Calculated properties

a dielectric-dependent hybrid with spin–orbit coupling gives a β-(Al0.125Ga0.875)2O3/β-AlIn0.5Ga0.5O3 heterostructure, (001) orientation, at the in-plane lattice constant of β-Ga2O3 (remark: this method failed a lab check: barrier for holes) a hole barrier from the first layer into the second of -0.064 eV.
r2SCAN+rVV10 predicts that P-31c Ti6O (0001)/P6_3/mmc MoS2 (0001) has a shortest distance across of 2.32 Å and an interface dipole of -0.47 eV.